First-principles data

structurally rearranged fluorine-bearing amorphous HfO₂ with 2.5 oxygen atoms per square nanometer each replaced by 2 F, removal of one surface atom as HfF4(g), 1.20 nm² cell by r²SCAN+rVV10 (remark: not checked against measurements; a rebuilt layer, which a real surface needn't reach; an upper bound; one patch of a glass that a learned potential made; the slab may be too thin) → lowest removal energy found among the sites, with any ligands supplied by the surface 4.06 eV